DFT results

[DFT-LDA] URhAl (P-62m), Ni substituting for Rh (next to 6 Al and 3 U), 1 in 9 (remark: doubtful: it includes the strain energy of another functional's geometry): energy of substitution = 0.84 eV
[r²SCAN] dimagnesium silicide (P4/nmm, no. 129) (remark: doubtful): N(E) within ~0.4 eV of E_F = 0.228 states/eV per atom
[PET-OMat-S (machine-learned potential)] Co4PdNi3 (C2/m, no. 12): lowest ω_opt(Γ) (< 0 if imaginary) = 83.67 cm-1
[GGA-PBEsol] Mn2Pt5Zn, slab model of the (100) surface, about 8 Å thick ({110} on the underlying cubic axes), with V for the outermost Mn: work function = 4.62 eV